{"formula": "monoclinic HfO₂", "sg": "P2₁/c, monoclinic", "case": "Co on the Hf site (CoHf), total spin moment of 3 μB in the +2 charge state and 2 μB in the +1 charge state, with a metastable structure in the +2 charge state", "xc": "DD-r2SCAN", "remark": "the same atoms are lower as another defect; the spin is unsure; such values missed their lab check", "ħΩ (charge +2, +2/+1 configuration coordinate) [meV]": 26, "structural relaxation energy of the q = +1 state from the atomic positions of the q = +2 state [eV]": 1.34, "Huang–Rhys factor in charge state +1, starting from the geometry of charge state +2": 41, "ħΩ (charge +1, +2/+1 configuration coordinate) [meV]": 28, "full width at half maximum of the emission band at 0 K for electron capture at charge +2 [eV]": 0.54}